Mg2PbHg4Te7 (space group R3m)
functional: PET-MAD-S 1.6 (machine-learned potential)
remark: without LO-TO splitting
top zone-centre optical mode: 256 cm-1

calcium cobalt arsenide CaCo₂As₂ (space group #139), lattice fixed to that of YCo₂As₂
functional: HSE06 hybrid DFT
total magnetic moment per atom: 0.4 μB/atom